scheelite-type CaMoO4 [I41/a], +0.5% biaxial strain in the (110) plane by vdW-DF-C09 -> strain energy per atom 0.277 meV per atom, average in-plane stress (tensile positive) 0.706 GPa
BaAl₂O₄ [#5], -3.6% axial strain in the [001] direction by r²SCAN (remark: doubtful) -> strain energy per atom 10.06 meV per atom, tension-positive uniaxial stress -4.565 GPa
PbGe₂Te₃ [#8], -1% isotropic strain within the (001) plane by LDA -> strain energy per atom 1.002 meV per atom, average in-plane stress (tensile positive) -0.507 GPa
Sn₂As₂Te₅ [#164], +2% isotropic strain within the (0001) plane by rVV10 -> strain energy per atom 5.213 meV per atom, average in-plane stress (tensile positive) 1.312 GPa
CsZn2BO3Cl2 [R32], -1.5% biaxial strain in the (0001) plane, other dimensions held by r²SCAN -> strain energy per atom 4.235 meV per atom, average in-plane stress (tensile positive) -2.001 GPa
Ti₂Ge₅C₇ [#160], +2.4% (0001) biaxial strain, out-of-plane dimension fixed by PET-OMat-S (machine-learned potential) -> strain energy per atom 17.45 meV per atom, average in-plane stress (tensile positive) 8.657 GPa
YAgSSe [Cmm2], +2.25% uniaxial strain along [010] by PBEsol -> strain energy per atom 3.001 meV per atom, tension-positive uniaxial stress 1.914 GPa
AuCl [#141], +3% (001) biaxial strain, out-of-plane dimension fixed by r²SCAN -> strain energy per atom 3.885 meV per atom, average in-plane stress (tensile positive) 0.903 GPa
2H-CrS₂, under +5.4% shear between [112̄0] and [0001] by r2SCAN+D3(BJ) -> strain energy per atom 1.021 meV per atom, shear stress σ_s 0.288 GPa
B19 TiPt [#51], under +1.12% shear between [100] and [010] by PET-OMat-S (machine-learned potential) -> strain energy per atom 0.342 meV per atom, shear stress σ_s 0.637 GPa
Mg₃ZnSi₂O₈ [#8], [001] axis strained by +3%, remaining dimensions unchanged by rigid-ion Morse (force field) -> strain energy per atom 7.322 meV per atom, tension-positive uniaxial stress 8.029 GPa
Cu₂HgSiS₄ [#7], under +4.5% shear between [001] and [010] by CHGNet 0.3.0 (machine-learned potential) -> strain energy per atom 1.090 meV per atom, shear stress σ_s 0.389 GPa